Computed values

| Compound | Symmetry | Method | Result |
|---|---|---|---|
| C13H15NO3 | P-1 | r2SCAN+SOC | spin splitting of the valence band 0.00 meV; valence-band spin-splitting constant 0.00 eV Å; energy separation of the spin-split conduction bands 0.00 meV; spin-splitting parameter α of the conduction band 0.00 eV Å |
| CsPdAlF6 | Pnma | DFT-r2SCAN | electric field gradient V_zz at Cs -0.97 ×10²¹ V/m²; EFG asymmetry parameter η at the Cs site 0.15; magnitude of the Cs quadrupole coupling constant 0.080 MHz; maximum cesium nuclear quadrupole resonance (NQR) frequency 0.017 MHz; electric field gradient V_zz at Al 1.25 ×10²¹ V/m²; EFG asymmetry parameter η at the Al site 0.06 |